{"formula": "orthorhombic PdZrGeSi", "sg": "Pmn21", "case": "using the ZrNiGeSi cell parameters", "xc": "DFT (PBEsol)", "electron-phonon coupling constant λ": 0.338, "electrons' mean free path at 300 K [nm]": 5.956}
{"formula": "monoclinic LaCaN4", "sg": "C2", "case": "using the SrLaN4 cell parameters", "xc": "r2SCAN meta-GGA", "electron-phonon coupling constant λ": 0.550, "electrons' mean free path at 300 K [nm]": 4.018}
{"formula": "ZrNbW4", "sg": "F-43m", "xc": "r2SCAN meta-GGA", "electron-phonon coupling constant λ": 0.295, "electrons' mean free path at 300 K [nm]": 10.52}
{"formula": "orthorhombic V3B4", "sg": "Immm", "xc": "r2SCAN meta-GGA", "electron-phonon coupling constant λ": 0.280, "electrons' mean free path at 300 K [nm]": 9.809}
{"formula": "rhombohedral Ga2TeSe", "sg": "R-3m", "case": "strained +4.5% in shear between [11-20] and [1-100]", "xc": "DFT (PBEsol)", "electron-phonon coupling constant λ": 0.868, "electrons' mean free path at 300 K [nm]": 5.082}
{"formula": "cubic Ru3W", "sg": "Pm-3m", "xc": "r2SCAN meta-GGA", "electron-phonon coupling constant λ": 0.682, "electrons' mean free path at 300 K [nm]": 6.792}
{"formula": "cubic ZnIrHfMg", "sg": "F-43m", "xc": "r2SCAN meta-GGA", "electron-phonon coupling constant λ": 0.502, "electrons' mean free path at 300 K [nm]": 4.294}
{"formula": "V3Mo5", "sg": "Im-3m", "xc": "r2SCAN meta-GGA", "electron-phonon coupling constant λ": 0.268, "electrons' mean free path at 300 K [nm]": 14.85}
{"formula": "Ti3Sn", "sg": "Pmmn", "case": "on the lattice of Ti3Al", "xc": "DFT (PBEsol)", "electron-phonon coupling constant λ": 0.648, "electrons' mean free path at 300 K [nm]": 1.821}
{"formula": "OsO2", "sg": "Pa-3", "xc": "DFT (PBEsol)", "electron-phonon coupling constant λ": 0.303, "electrons' mean free path at 300 K [nm]": 7.667}
{"formula": "Heusler InNi2Mg", "xc": "DFT (PBEsol)", "remark": "doubtful: two programs disagree under PBEsol", "electron-phonon coupling constant λ": 0.244}
{"formula": "Hf3TaNi2", "sg": "Fmm2", "xc": "r2SCAN meta-GGA", "electron-phonon coupling constant λ": 0.471, "electrons' mean free path at 300 K [nm]": 2.554}